Computed values

crystal  symmetry  functional  result
BaLaAl  Cmcm  r²SCAN  plasma frequency 1.69 eV; Fermi velocity v_F (rms) 2.35 ×10⁵ m/s; ρ_0λ product 47.4 ×10⁻¹⁶ Ω m²; ħω_p,min 0.57 eV; ħω_p (max) 2.21 eV; resistivity × MFP along the best axis 28.9 ×10⁻¹⁶ Ω m²
NaVSe2F2  P21  r²SCAN  density of electronic states at ε_F 0.38 per eV per atom
Sc2GaB2  Cmmm  r²SCAN  orbital-resolved DOS at E_F for Sc 3d (eV⁻¹ per Sc atom) 0.45; orbital-resolved DOS at E_F for Ga 4s (eV⁻¹ per Ga atom) 0.008; orbital-resolved DOS at E_F for Ga 4p (eV⁻¹ per Ga atom) 0.17; orbital-resolved DOS at E_F for B 2p (eV⁻¹ per B atom) 0.13
TaPd12Ga3  P4/mmm  r²SCAN  total DOS at the Fermi energy calculated with SOC 0.53 per eV per atom
Ru2NbAl  P4/mmm  r²SCAN  n(Ru 4d) per atom summed over filled states 7.4; occupied Ru 4d band centre relative to E_F -3.14 eV; n(Nb 4d) per atom summed over filled states 3.9; occupied Nb 4d band centre relative to E_F -3.68 eV; n(Al 3p) per atom summed over filled states 2.1; occupied Al 3p band centre relative to E_F -4.08 eV
Na5TiCl8  Cmmm  r2SCAN+U+rVV10  computed minimum direct energy gap 1.85 eV
Pr2Ru3Ge5  Ibam  r²SCAN  n(Pr 5d) per atom summed over filled states 2.3; occupied Pr 5d band centre relative to E_F -2.73 eV; n(Ru 4d) per atom summed over filled states 7.5; occupied Ru 4d band centre relative to E_F -2.35 eV; n(Ge 4s) per atom summed over filled states 1.3; occupied Ge 4s band centre relative to E_F -9.00 eV
Mg14SnSb  P-6m2  r²SCAN  Sb-site V_zz 7.07 ×10²¹ V/m²; EFG asymmetry parameter η at the Sb site 0.00; unsigned quadrupole coupling constant (QCC) of Sb 92.9 MHz; maximum antimony nuclear quadrupole resonance (NQR) frequency 27.9 MHz
Cs2(O2)(OH)  Fmmm  r²SCAN  E_above_hull 33 meV per atom; cohesive energy 3.18 eV/atom; calculated density 4.24 g cm⁻³
TlAuSnS3  P21/m  r2SCAN+rVV10  VB1–VB2 splitting 0.01 eV
Sc4Sb2PSe  P2/m  r²SCAN  heat of formation -1.44 eV/atom
C15H11CrNO3  P-1  r2SCAN+rVV10 shifted to the HSE06 gap  index of refraction at 589 nm for light polarized 32° from the c-axis 1.88; real part of the refractive index at 589 nm with the electric field 43° off the b axis 2.01; refractive index for 589 nm light polarised at an angle of 39° to the a-axis 2.12